{"formula": "KLiNb2O6", "sg": "R3", "xc": "GGA-PBEsol", "remark": "doubtful", "hole conductivity effective mass (directional harmonic mean) [m_e]": 3.056}
{"formula": "trigonal TiSiC2", "sg": "No. 156", "xc": "WC", "effective mass of electrons [m_e]": 0.90}
{"formula": "rocksalt ThS", "xc": "GGA-PBEsol", "electronic DOS in a window of about ±0.2 eV centered on the Fermi energy [states/eV per atom]": 0.608, "average Fermi velocity [10⁵ m/s]": 6.401, "G_VRH [GPa]": 39.98, "E_Hill [GPa]": 108.9, "elastic constant C11 [GPa]": 332.2, "elastic constant C12 [GPa]": 31.81}
{"formula": "ZrF4", "sg": "Ccce", "case": "at 6 GPa", "xc": "PBE+D3(BJ)", "remark": "doubtful", "effective mass of electrons [m_e]": 3.58}
{"formula": "TaNb2P3", "sg": "P-6m2", "xc": "r²SCAN", "volume [Å3/atom]": 15.9}
{"formula": "Nb4CN3", "sg": "R-3m", "xc": "GGA-PBEsol", "unit-cell edge length a [Å]": 3.112, "lattice parameter c [Å]": 30.48, "density [g/cm3]": 8.296, "mean nearest-neighbor separation [Å]": 2.180, "shortest C–neighbor distance in the first coordination shell [Å]": 2.173, "longest center-to-vertex distance in the C coordination polyhedron [Å]": 2.173}
{"formula": "TaWTiN3", "sg": "P-62c", "xc": "GGA-PBEsol", "formation energy from the elements [eV per atom]": -1.25}
{"formula": "monoclinic CaHfPd4P4", "sg": "No. 12", "case": "under uniaxial strain of +1% in the [010] direction", "xc": "GGA-PBE", "unit-cell edge length a [Å]": 10.83, "unit-cell edge length b [Å]": 4.051, "lattice parameter c [Å]": 8.273, "density [g/cm3]": 7.544, "mean nearest-neighbor separation [Å]": 2.418, "shortest Pd–neighbor distance in the first coordination shell [Å]": 2.335}
{"formula": "tetragonal Zr3BC2", "sg": "No. 139", "case": "under 16 GPa pressure", "xc": "GGA-PBEsol", "electronic DOS in a window of about ±0.2 eV centered on the Fermi energy [states/eV per atom]": 0.263}
{"formula": "alpha-Si3N4", "sg": "P31c", "case": "-0.8% biaxial strain in the (0001) plane", "xc": "GGA-PBEsol", "static dielectric constant ε0": 8.2, "measured": "unstrained Si3N4 (α, P31c): static permittivity = 7.68 (CVD, at 35 GHz, density 3.15 g/cm3)"}
{"formula": "trigonal WMoS2Te2", "sg": "No. 156", "case": "uniaxial strain ∥ [1-100]: +1.6%, transverse dimensions constant", "xc": "rev-vdW-DF2", "mean nearest-neighbor separation [Å]": 2.534, "shortest Mo–neighbor distance in the first coordination shell [Å]": 2.438, "longest center-to-vertex distance in the Mo coordination polyhedron [Å]": 2.728}
{"formula": "hexagonal Ga2AlN3", "sg": "No. 186", "xc": "GGA-PBE", "volume [Å3/atom]": 11.4}